crystal; symmetry; system; theory; result
NiCo₂VSi₂; P2₁/m; [001] axis strained uniaxially by +1%; DFT-PBEsol; "a-axis lattice constant 5.500 angstrom; b 3.537 angstrom; lattice constant c 6.941 angstrom; D_calc 6.978 g/cc; average nearest-neighbour interatomic distance 2.291 angstrom; smallest first-neighbour distance of cobalt 2.207 angstrom"
ordered ZnS₀.₅Se₀.₅; P4̄m2; (001) biaxial strain, ε = +2%; DFT-PBE; "a-axis lattice constant 4.033 angstrom; lattice constant c 5.460 angstrom; D_calc 4.521 g/cc; average nearest-neighbour interatomic distance 2.416 angstrom; smallest first-neighbour distance of selenium 2.476 angstrom; distance from selenium to the furthest atom in its first coordination sphere 2.476 angstrom"